First-principles data

Task: estimate the r2SCAN result for the (211) facet of Nb4CoSi [P4/mcc, #124] (without spin polarization).
Answer: work function Φ 4.3 eV

Q: What does r2SCAN give for the (001) facet of ZrSiPo [P4/nmm, #129]?
A: The work function Φ is 4.6 eV.

Q: What does r2SCAN give for the (112) surface of Rh2NbGa [I4/mmm]?
A: The work function Φ is 4.5 eV.

Task: estimate the r2SCAN result for the (111) facet of HfMoN2 [Pnma, #62].
Answer: work function Φ 3.7 eV

Q: What does r2SCAN give for the (110) facet of Hg27AsS26 [F-43m, #216]?
A: The work function Φ is 5.8 eV.

Q: What does r²SCAN+rVV10 give for the (0001) facet of Hf2N [P-3m1, #164]?
A: The work function Φ is 4.8 eV.

Task: estimate the r2SCAN result for the (100) facet of LaAu4 [I4/mmm, #139].
Answer: work function Φ 4.5 eV

Q: What does r2SCAN give for the (100) surface of La2Cu5Ga3 [Ibam]?
A: The work function Φ is 2.5 eV.

Task: estimate the r2SCAN result for the (100) facet of ZrRh3B [Pm-3m, #221].
Answer: work function Φ 3.7 eV

Task: estimate the r2SCAN result for the (10-12) surface of Pd2HfGa [P63/mmc].
Answer: work function Φ 4.1 eV

Q: What does r2SCAN give for the (100) facet of half-Heusler ZrRuSb?
A: The work function Φ is 3.6 eV.

Task: estimate the r2SCAN result for the (331) facet of LuScRh2 [Fm-3m, #225].
Answer: work function Φ 3.5 eV

Q: What does r2SCAN give for the (112) facet of Mg4In2N [I4_1/amd, #141]?
A: The work function Φ is 3.5 eV.

Q: What does r2SCAN give for the (10-10) facet of Ba2NiSn6 [P-3m1, #164] (without spin polarization)?
A: The work function Φ is 2.9 eV.

Q: What does r2SCAN give for the (01-14) facet of ScTi2N3 [P-3m1, #164]?
A: The work function Φ is 2.6 eV.

Task: estimate the r2SCAN result for the (113) surface of Pd5TlAs [P4/mmm].
Answer: work function Φ 4.6 eV